Simulation summary

Crystal & Symmetry & System & Theory & Remark & Total magnetization of the cell [μB] & Maximum local spin moment [μB] \\
\hline
nevskite (BiSe) & P-3m1 & Ta substituting for Bi (site 1 of 3), 1 in 18 & rVV10 & doubtful: the moment doesn't fit the electron count, so bands are partly filled on this k-mesh & 1.324 & 0.604 \\
RbH4VO2F4 & No. 15 & neutral fluorine vacancy (site 1 of 2), 24-atom supercell & PBEsol & - & 5 & 2.011 \\
MgAg2SnSe4 & No. 121 & manganese-on-silver substitution, 1 in every 10 substituted & r2SCAN+rVV10 & doubtful: the moment doesn't fit the electron count, so bands are partly filled on this k-mesh & 4.338 & 4.372 \\
MgInCl3 & No. 221 & neutral chlorine on the indium site, 40-atom supercell & r2SCAN & doubtful: the cell's symmetry or starting geometry may have kept it from a lower structure & 1.97 & 0.731 \\
calcium orthostannate & No. 74 & indium-on-tin substitution, 1 in every 4 substituted & r2SCAN & doubtful: the moment doesn't fit the electron count, so bands are partly filled on this k-mesh & 0.889 & 0.154 \\
B-type Sc2O3 & C2/m & Ru substituting for Sc (site 2 of 3), 1 in 12 & r2SCAN+D3(BJ) & - & 1 & 0.721 \\
boron nitride & No. 216 & cobalt-on-boron substitution, 1 in every 27 substituted & PBEsol & - & 2 & 1.244 \\
In3Ga4PAs6 & No. 160 & neutral arsenic vacancy (site 6 of 6), 42-atom supercell & LDA & doubtful: the moment doesn't fit the electron count, so bands are partly filled on this k-mesh & 0.703 & 0.126 \\
powellite (calcium molybdate) & - & aluminum-on-molybdenum substitution, 25% Al doping & AM05 & - & 3 & 0.544 \\
silver aluminate & No. 194 & platinum-on-aluminum substitution, 12.5% Pt doping & HSE06 & doubtful & 0.500 & 0.270 \\
Mg2Cd3S4Te & No. 119 & copper-on-magnesium substitution, 10% Cu doping & LDA & - & 0.984 & 0.203 \\
Cd2ZnSeTe2 & P3m1 & Sb substituting for Te (site 3 of 4), 1 in 16 & PBEsol & doubtful: the moment doesn't fit the electron count, so bands are partly filled on this k-mesh & 0.556 & 0.122 \\